First-principles data

Calculations on BaSrSiO4 (space group Pnma) with PBEsol, at the ground state's structure yield an estimated depth of the Ce³⁺ 5d level below the conduction band edge of 1.16 eV.
With DFT (r2SCAN), we obtain for Cr3Mo2O12 (space group Pbcn, No. 60) a volume of 15 Å3/atom.
With DFT (r2SCAN), we obtain for Ba3Sr3In2Ir2O12 (space group R32, No. 155) a ΔE_f of -2.3 eV per atom.
With hybrid DFT (HSE06), we obtain for Lu5Bi3S12 (space group C2, No. 5) a theoretical E_g of 3.0 eV.
Calculations on KGaO2 (space group Pbca) with hybrid DFT (HSE06) yield a theoretical smallest valence-to-conduction band separation at the same k-point of 4.94 eV, a theoretical band gap with SOC of 4.94 eV, a calculated density of 3.83 g/cm³ and an E_hull (compound itself excluded from the hull) of -132 meV/atom. In the lab, KGaO2 (Pbca) shows a density of 3.78 g/cm³.
Calculations on Na6SeS5(0001) surface (space group P-62m, No. 189) with r2SCAN+rVV10 yield a γ_surf of 0.5 J m⁻².
With DFT (r2SCAN), we obtain for CsRhAuGe2 (space group F222, No. 22) a volume of 26 Å3/atom.
With r2SCAN+rVV10, we obtain for KPb5GaO12 (space group C2/m, No. 12) a G of 32 GPa and a Young's modulus of elasticity of 83 GPa.
With DFT (r2SCAN), we obtain for BaNd2Ir2H12Te (space group C2/m, No. 12) a volume of 13 Å3/atom.
Calculations on Sc3GeSi4 (space group P-6) with DFT-PBEsol yield a magnetization M of 0.0 μB per atom.
With r2SCAN+rVV10, we obtain for CoAl2Te4 (space group P-3m1, No. 164) a K_0 of 32 GPa.
With DFT (r2SCAN), we obtain for FeRhB (space group Cmcm, No. 63) a theoretical E_g of 0.0 eV.